r2SCAN+rVV10 predicts that a (3-1-21)-oriented surface of trithiazyl trifluoride (N3S3F3) in R-3 has a specific surface energy of 0.15 J/m².

r2SCAN+rVV10 predicts that the (103) Li2BaTa2O7 surface in I4/mmm has a specific surface energy of 1.37 J/m².

DFT-r2SCAN predicts that the (40-1) ordered Ga1.5Al0.5O3 surface in Cm has a specific surface energy of 1.22 J/m².

DFT-r2SCAN predicts that the (11-3) Ag2Au2In surface in C2/c has a specific surface energy of 0.87 J/m².

DFT-PBEsol predicts that a (101)-oriented surface of dihafnium nitride (Hf2N) in P42/mnm has a specific surface energy of 2.60 J/m².

DFT-r2SCAN gives the (100) Y3Mg2Os surface in Cmmm a specific surface energy of 1.07 J/m².

DFT-r2SCAN gives the (11-29) Sm2Co5Ga2 surface in R-3m a specific surface energy of 1.53 J/m².

r2SCAN+rVV10 predicts that the (102) chalcopyrite silver aluminium telluride surface has a specific surface energy of 0.48 J/m².

DFT-r2SCAN gives the (010) Fe2CoB2 surface in Cmmm a specific surface energy of 2.71 J/m².

r2SCAN+rVV10 gives the (10-1) Y6GaSe3S2 surface in C2/m a specific surface energy of 0.85 J/m².

DFT-r2SCAN gives the (100) inverse perovskite La3InN surface a specific surface energy of 0.88 J/m².

DFT-r2SCAN predicts that the (001) Pd13Se2 surface in P-1 has a specific surface energy of 0.91 J/m².

DFT-r2SCAN gives a (101)-oriented surface of lithium antimonate (LiSbO3) in Pnna a specific surface energy of 1.36 J/m².

DFT-r2SCAN gives the (11-1) surface of InB3O6 in C2 a specific surface energy of 0.81 J/m².

DFT-r2SCAN predicts that the (11-20) κ-Hf9Mo4Si surface has a specific surface energy of 2.27 J/m².

r2SCAN+rVV10 predicts that the (110) surface of KSrNb2O6 in P4/mmm has a specific surface energy of 1.29 J/m².

DFT-r2SCAN gives the (20-21) anti-NiAs-type niobium mononitride surface a specific surface energy of 2.47 J/m².

r2SCAN+rVV10 predicts that the (101) La2ZnSnBi3 surface in P-4m2 has a specific surface energy of 0.84 J/m².

DFT-r2SCAN gives the (101) CaMn2F6 surface in P42/mnm a specific surface energy of 0.60 J/m².

DFT-r2SCAN predicts that the (101) surface of Ho2SnTe in I41/amd has a specific surface energy of 0.79 J/m².

r2SCAN+rVV10 gives the (102) ordered HgSn0.5Si0.5P2 surface in I-4 a specific surface energy of 0.83 J/m².

DFT-r2SCAN predicts that the (001) ThFeAl4 surface in Pmma has a specific surface energy of 1.38 J/m².

DFT-r2SCAN gives the (11-20) surface of Zn2Al2O5 in R3m a specific surface energy of 1.20 J/m².

r2SCAN+rVV10 predicts that a (010)-oriented surface of tetraphosphorus octoxide (P4O8) in C2/c has a specific surface energy of 0.19 J/m².